Compound & Space group & System & Theory & Remark & Result \\
\hline
antipolar orthorhombic (Pbca) Hf0.75Zr0.25O2 with Al on 6.25% of the cation sites and compensating vacancies on 1.56% of the O sites & - & stress-free, one quasi-random Hf23Zr7Al2O63 cell & r²SCAN+rVV10 & not checked against measurements & pseudocubic short-axis length 4.988 Å; intermediate edge length of the pseudocubic cell 5.049 Å; largest pseudocubic lattice parameter 5.200 Å \\
In-doped ZnTe (F-43m, 6.25% of Zn sites substituted, 1.1×10²¹ cm⁻³) & - & periodic array of neutral dopants, at the undoped r2SCAN+rVV10 lattice, no spin-orbit coupling & LAK on r²SCAN geometries & not checked against measurements; its carriers are neither clearly free nor bound; the conduction band edge is ill-defined & shift of the lowest majority-spin component of the split CBM relative to the undoped CBM -0.637 eV; spectral weight of the lowest majority-spin level of the split conduction band minimum 33 %; energy shift upon doping of the second-lowest majority-spin level of the split conduction band minimum 0.086 eV; spectral weight of the second-lowest CBM-derived level (majority spin) 64 % \\
H at an interstitial site in amorphous In-W oxide (In:W = 14:1 at. ratio) & - & mean over samples, Fermi level at the conduction band minimum, against ½H2 & DFT (r2SCAN) & a learned potential made the glass; the activation energy is too high, to judge by measurements on In-Ga-Zn oxides & ΔEf(min) + ΔEm(long-range) for charge state +1 -0.25 eV \\
ZnTe & - & complex of a Cl-on-Te substitution and a H interstitial, in its lowest form at each charge & DD-r²SCAN & the pair may not be bound; not checked against measurements & trap level Et − Ev (0/+2) 0.43 eV; pressure coefficient of the (+2/0) transition level relative to the valence band maximum -94 meV/GPa; pressure coefficient of the depth of the (+2/0) charge transition level below the conduction band edge 200 meV/GPa \\
the reaction Ir(CH2CHCH2)3* + H* → Ir(CH2CHCH2)2* + CH3CHCH2* on Ir(211) precovered with 5.5 H per nm² & - & 1.82 nm² cell & r²SCAN+rVV10//rev-vdW-DF2 & the same calculation in rev-vdW-DF2 missed its lab check on clean surfaces' barriers; only an estimate, as no saddle converged; the clean surface's cell may differ in width; the clean surface's value is doubtful & ΔΔE_TS (covered − clean, each vs. gas phase) 1.53 eV \\
wet-etch step in which HF and H3O⁺ in water jointly break the Ga-O bond of the Ga2O3 cluster model GaCl2(H2O)-OGa(OH)2(H2O) & - & 3 further explicit waters, etchant at 1 mol/L, its parts already together, a path on which the metal first binds the new group & r²SCAN-D4/SMD//B3LYP-D4 & this method missed its lab check; rough, as its top isn't a saddle; the metal has fewer neighbors than in many solids, so may react far more easily than its film; the metal may hold too few waters; ωB97M-V's barriers on metals are below measured ones; forms with a further bridge, which can be much lower, were left out & activation free energy at 25 °C (largest rise from the reactants or any earlier minimum) 23.2 kJ mol⁻¹; per-bond log10 TST rate (rate in s⁻¹) for 1 M preassociated etchant at T = 25 °C 8.7 \\
CuAu-type GaInAs2 & - & complex of a S-on-As substitution and an In monovacancy, an ordered alloy, in its lowest form at each charge & hybrid DFT (HSE06) & not checked against measurements & relaxation volume in charge state -2 with the Fermi level at the valence band maximum -27.0 Å3; relaxation volume in charge state -2 with the Fermi level at the conduction band minimum -60.2 Å3; gradient of formation energy against tensile biaxial strain, (001) plane, charge -2, p-type limit (EF at VBM) 213 meV/%; strain coefficient of the formation energy (tension positive) for uniaxial loading along [100] of the tetragonal cell with free lateral relaxation, most negative or least positive over orientations, charge -2, Fermi level at EV 100 meV/%; strain coefficient of the formation energy (tension positive) for uniaxial loading along [100] of the tetragonal cell with free lateral relaxation, most positive over orientations, charge -2, Fermi level at EV 108 meV/% \\
hydroxyl-covered m-HfO2(-111) with terminal OH at 2.3/nm², bridging OH at 2.3/nm² and H2O at 2.3/nm² & - & surface O atom (bonded to 3 Hf, and to Mo of the adsorbate; 1.4 Å below the adsorbate-free surface's top heavy atom) beside intact adsorbed MoF6, coverage 0.76 per nm² & r²SCAN+rVV10 & a bond of the surface opens & shortest O–Hf bond length 2.33 Å; d_max(O–Hf) 2.41 Å; substrate–adsorbate bond distance d(O–Mo) 1.91 Å \\
amorphous SiO2 between Ru(0001) electrodes with 1.1 more O per nm² & - & O atom (bonded to 1 Nb at 1.80 Å and 1 Ru at 2.05 Å with an angle of 98°; bonded to the added Nb; 2.1 Å into the amorphous SiO2 from the electrode's outer plane) at Nb on Si's site (2.5 Å into the amorphous SiO2 from the electrode's outer plane) in a stack & PBEsol ΔSCF on r²SCAN geometries & atoms' shifts narrowly missed their lab check; one small model of the interface & O 1s core-level shift relative to the same atom in the defect-free structure 0.45 eV; O 1s chemical shift due to initial-state effects, relative to the same atom in the defect-free system 0.91 eV; final-state (screening) contribution to the O 1s binding energy shift relative to the same atom in the defect-free structure -0.46 eV \\
amorphous In-Ga oxide (In:Ga = 1:2) & - & O atom (bonded to 2 In and 1 Ga; 2.67 Å from the defect) at interstitial H (charge -1; as a hydroxyl; nearest metals Ga at 2.5 Å, In at 2.6 Å, Ga at 2.8 Å, In at 2.9 Å and Ga at 2.9 Å) & LAK on r²SCAN geometries & such values missed their lab check; a learned potential made the glass; metals trap two of the electrons, and in HSE06 such forms are almost never as stable as charge +1; includes a lasting rearrangement of the glass & NQCC C_Q for ¹⁷O 4.53 MHz \\
alpha-Al2O3 (0001) bearing 15.3 bridging OH per nm², with 10.2 OH per nm² replaced by Br & - & removal of one surface atom as AlBr3(g), 1.37 nm² cell & HSE06//r²SCAN+rVV10 & not checked against measurements; a rebuilt layer, which a real surface needn't reach; an upper bound & lowest-energy removal cost among the sites examined, any ligands taken off the surface 0.51 eV \\
a-InGaZnO4 model prepared by cooling at 270 K/ps & - & Zn atom (bonded to 5 O; to 4 O without the defect; 3.53 Å from the defect) at an O vacancy (charge +2; the missing O was bonded to 1 In, 1 Ga and 1 Zn; nearest metals Zn at 1.9 Å, In at 2.2 Å, Zn at 2.5 Å, Ga at 3.1 Å and Zn at 3.4 Å) & DFT (r2SCAN) & such values missed their lab check; a learned potential made the glass; includes a lasting rearrangement of the glass & nuclear quadrupole coupling constant C_Q of ⁶⁷Zn -23.1 MHz; quadrupolar asymmetry 0.69 \\
lone calcium adatom on suspended monolayer 1H-WS2 with one oxygen dopant replacing an S atom of the upper face & - & where it lands from above & r²SCAN+rVV10 & - & net atomic charge of Ca from Bader analysis 1.26 e; closest Ca–O distance 2.17 Å; closest Ca–S distance 2.88 Å; closest Ca–W distance 3.30 Å \\
Ru(cyclo[CCHCHCHCHCH])* → Ru* + cyclo[CCHCHCHCHCH]* on Al/Ru-terminated RuAl(110) & - & - & harmonic transition-state theory on rev-vdW-DF2 & this method missed its lab check on barriers; an adsorbate's ring lies on the surface, and has nearly left its metal; the saddle has no imaginary mode on a rigid slab & log10(kf/s⁻¹) at 200 °C -1.3; log10(kf/s⁻¹) at 300 °C 1.1; log10(kf/s⁻¹) at 400 °C 2.9 \\
gaseous MnH2 & - & name: manganese dihydride & binary-encounter-Bethe (BEB) theory on Hartree-Fock orbitals with an ωB97M-V threshold & not checked against measurements & total ionization cross section at an incident electron energy of 10 eV 0.0339 Å²; total ionization cross section at an incident electron energy of 12 eV 0.491 Å² \\
Si–O bond cleavage in Si(OH)F2-OSi(OH)3 (SiO2 cluster model) by HF with H3PO4 in aqueous solution & - & 3 further explicit waters, etchant at 1 mol/L, its parts already together, an alternative to the lowest path found, associative path & LC-ωPBE-D3(BJ)/SMD//B3LYP-D4 & this method missed its lab check & activation free energy at 25 °C (largest rise from the reactants or any earlier minimum) 41.2 kJ mol⁻¹ \\
post-reaction complex for the gas-phase ligand metathesis MoO2(CH3)Br + Al(CH3)3 → MoO2(CH3)2 + Al(CH3)2Br & - & singlet & PW6B95-D3(BJ)//ωB97X-D3(BJ) & not checked against measurements & enthalpy minus the summed enthalpies of the isolated reactants, all at 298 K -155.2 kJ mol⁻¹ \\
RhSi & Pnma & I hopping between interstitial positions, at rest I takes a site of Si and pushes that atom out & RPBE on rescaled r²SCAN geometries & not checked against measurements; the lowest interstitial has a host atom off its site, which may take a high barrier to reach; the small cell strains the interstitial, raising its energy; the small cell strains the saddle, raising its energy; a lower path may have been missed & energy barrier to diffusion parallel to the (100) plane uncorrected for zero-point vibrations 2.54 eV; Em in the (100) plane (incl. r2SCAN ZPE) 2.53 eV \\
GaP & F-43m & P PKA, bonded to 4 Ga, 144-atom cell at 0 K, kicked about 3° off [100], 52° from pointing at a bonded neighbour, on a line that passes 1.8 Å from the Ga atom 4.2 Å ahead, one trajectory after a recoil of 13.1 eV & r²SCAN molecular dynamics & - & ΔE_pot at 3.76 fs (relative to the pristine crystal) 0.72 eV; ΔE_pot at 5.04 fs (relative to the pristine crystal) 1.25 eV; ΔE_pot at 7.69 fs (relative to the pristine crystal) 2.60 eV; ΔE_pot at 12.04 fs (relative to the pristine crystal) 4.77 eV; ΔE_pot at 17.01 fs (relative to the pristine crystal) 6.22 eV; ΔE_pot at 26.73 fs (relative to the pristine crystal) 6.98 eV \\
otherwise pristine GaAs(001)-(2×4)β2 & - & reaction PH3(g) + Cl* → PH2* + HCl(g) (exchange with a surface group; the molecule's H atom bonds to the surface group's Cl atom, and the rest of the molecule stays on the surface) at a surface Ga atom at the trench's edge, a neighbouring As bears H, 2.55 nm² cell & RPBE//r²SCAN+rVV10 & not checked against measurements & adsorption energy prior to reaction, negative for binding -0.23 eV; E_rxn (separated products vs. separated reactants) 1.29 eV; reaction energy from separated reactants to separated products, best site found 0.70 eV; energy of reaction from isolated reactants to adsorbed products, before any product desorbs 1.25 eV; desorption energy of the gaseous product 0.04 eV \\
substitutional Zr on the Si site near the interface of orthorhombic Hf0.5Zr0.5O2(100) on amorphous SiO2 & - & 1.1 Å into the amorphous SiO2 from interface 1, at a site bonded to 4 O & DFT (r2SCAN) & one site in one model; a metastable level in HSE06; involves a charge at which the stack's own anions bond to each other; the same calculation in HSE06 missed its lab check & (+2/+1) charge transition level above the VBM of orthorhombic Hf0.5Zr0.5O2 0.87 eV \\
HfC & Fm-3m & Cl trapped at a vacancy of Hf & DFT (r2SCAN) & not checked against measurements; the lone vacancy reconstructs, with host C displaced off the lattice sites & log₁₀(N_vac/N_host) for a trapped Cl fraction of 0.5 at T = 100 °C -85.6; log₁₀(N_vac/N_host) for a trapped Cl fraction of 0.5 at T = 400 °C -47.0; log₁₀(N_vac/N_host) for a trapped Cl fraction of 0.5 at T = 800 °C -29.1 \\
(NH2 + H)/GaN(10-10) (one Ga-NH2 bond per top Ga, one N-H bond per top N) & - & Cl atom (bonded to Hf; accepting an H bond from N; one of 2 alike) of intact adsorbed HfCl4, coverage 1.01 per nm² & PBEsol ΔSCF on r²SCAN+rVV10 geometries & not checked against measurements & chemical shift ΔEb of the chlorine 2p3/2 binding energy relative to chlorine bonded to hafnium in HfCl4 vapour -3.38 eV \\
a-InGaZnO (In:Ga:Zn = 5:1:3) & - & In atom (bonded to 5 O; to 4 O without the defect; 3.30 Å from the defect) at an O vacancy (charge +2; the missing O was bonded to 2 In and 2 Zn; nearest metals Zn at 2.4 Å, In at 2.6 Å, Zn at 2.6 Å, In at 2.7 Å and In at 3.3 Å) & DFT (r2SCAN) & such values missed their lab check, which had only other elements; a learned potential made the glass; includes a lasting rearrangement of the glass & ¹¹⁵In NQCC (C_Q) 202 MHz; quadrupolar asymmetry 0.77 \\